When Sr₂Pd₃AlSi₄ (P4̄m2) is calculated with r2SCAN, the ε1 at 633 nm is -6.1 and the ε2 at 633 nm is 10. When RbBi₄S₆ (Cmcm) is calculated with r2SCAN+rVV10, the S 3p-band center vs. EF (occupied states) is -3.62 eV. We ran r2SCAN+rVV10 on Ba(O₂)₅ (P4/mcc) and found that its ρ is 2.97 g/cm^3. We ran r2SCAN+U shifted to the HSE06 gap on AgMnHF₆ (P1) and found that its calculated optical absorption onset relative to Eg is 0.00 eV, its photon energy at which the direct absorption coefficient reaches 10 μm⁻¹ is 1.69 eV and its ideal solar cell efficiency for a 0.5 μm thick absorber with direct absorption only is 30.2 %. When BaMg2InGa (I4mm) is calculated with r2SCAN, the average net Bader charge per Ba atom is 1.20 e, the average net Bader charge per Mg atom is 1.30 e, the average net Bader charge per In atom is -1.78 e and the average net Bader charge per Ga atom is -2.01 e. When KSbSe₂ (P1̄) is calculated with r2SCAN+rVV10, the elastic constant C45 is -0.4 GPa, the elastic constant C46 is -2.4 GPa and the elastic constant C56 is -0.3 GPa. When Na₄TlF₅ (C2/m) is calculated with r2SCAN + SOC, the VB spin splitting is 0.00 meV, the VB spin-splitting coefficient α is 0.00 eV Å, the conduction-band spin splitting Δc is 0.00 meV and the linear spin-splitting coefficient of the conduction band is 0.00 eV Å. We ran r2SCAN+U on Ti2V(PO4)3 (R-3c) and found that its formation energy is -2.77 eV atom⁻¹.